DFT results

Formula; Space group; Functional; Remark; Energy of mixing ΔE_mix (reference states: BaSrCd2 and CaSrCd2, both in space group R3m) [meV per atom]
Ba3CaSr4Cd8; R3m; HISS; doubtful: it includes the strain energy of another functional's geometry; 3.514